Calculated properties

We ran r2SCAN meta-GGA on Mn substituting for Al at the Σ5 (210)[001] symmetric tilt grain boundary in CsCl-type RuAl (0.84 solute atoms per nm²) and found that its shortest Mn-Ru distance is 2.57 Å, its shortest Mn-Al distance is 2.74 Å, its expansion normal to the boundary, relative to the clean one is 0.01 Å and its magnetic moment of the Mn solute is 3.36 μB.